DFT results

- ZnSnAsP (space group I212121), +3.6% uniaxial strain along [100]: GLLB-SC calculated band gap 0.67 eV
- PtAuPb2 (space group Pmma): WC calculated band gap 0.00 eV
- cubic CsPbI3: GW (G₀W₀@PBE) calculated band gap 2.06 eV
- La2Mo4O15 (space group P2_1/c): SOGGA calculated band gap 3.31 eV
- CISb (space group Pmmn): TASK calculated band gap 2.38 eV
- zinc-blende CdSe (space group F-43m): DD-RSH-CAM calculated band gap 1.58 eV [observed: band gap 1.7 eV (sphalerite, 300 K, direct)]
- CaOF (space group C2/m): B3LYP calculated band gap 6.11 eV
- AlB2N2Sb (space group P3m1), with the lattice vectors of AlB2N2As: OFR2 calculated band gap 0.00 eV
- LiY2Cu2 (space group P4/mbm), P = 2 GPa: PBEsol calculated band gap 0.00 eV
- Ag2HgGeSe2Te2 (space group C2): LDA (remark: doubtful: the gap is so narrow that the bands may be crossed or inverted) calculated band gap 0.02 eV
- C2F3N (space group Cmc21), at 3 GPa: HISS calculated band gap 9.59 eV
- TiIn7 (space group Fm-3m): r²SCAN+D3(BJ)-ATM calculated band gap 0.00 eV